First-principles data

PBEsol gives MgGeN2 in R-3m a bulk modulus of 198 GPa.
LDA gives ordered HgTe<sub>0.25</sub>S<sub>0.75</sub> in #215 a bulk modulus of 61 GPa.